formula & case & method & remark & IP_vert [eV] & adiabatic ionization potential [eV] & EA (vertical) [eV] & adiabatic electron affinity E$_{ea}$ [eV] & anion vertical detachment energy [eV] \\
\hline
gaseous AlMe(Me-amd) & name: (N,N'-dimethylacetamidinato)(methyl)aluminium & CCSD(T)//ωB97X-D3(BJ) & not checked against measurements & 5.98 & 4.94 & 0.14 & 0.43 & 0.79 \\